Calculated properties

At the r²SCAN+rVV10 level, the reaction Mo(CO)6 → Mo(CO)5* + CO at a full inhibitor layer of trimethoxy(propyl)silane (bound by Si(nPr)(OMe)3 + H* → SiC5H13O2* + CH4O; 2.8 per nm²), less one molecule per cell, on amorphous SiO<sub>2</sub> surface bearing 4.1 OH groups per nm² (supercell area of 1.45 nm²) (remark: one patch of a glass that a learned potential made; the slab has a lower form) shows a Bader partial charge on the reacting O atom in the transition-state structure of -1.49 e, a Bader partial charge on the reacting Mo atom in the transition-state structure of 1.47 e and a Bader partial charge on the reacting C atom in the transition-state structure of 1.13 e.